First-principles data

compound & symmetry & method & total oscillator strength density of the lowest-lying bright exciton [per nm³] & singlet–triplet energy gap ΔEST [meV] & polarization-maximized oscillator strength of the lowest bright excitonic transition [per nm³] & Eb^BSE (lowest singlet exciton) [eV] & splitting between the lowest singlet and the lowest bright exciton [meV] & energy difference ΔE between the first non-dark singlet state and the lowest singlet state [meV] \\
\hline
LiH₃As₂O₇ & C2/m & the Bethe-Salpeter equation (on r2SCAN's bands) & 0.73 & 311.9 & 2.2 & 1.408 & 257 & 257 \\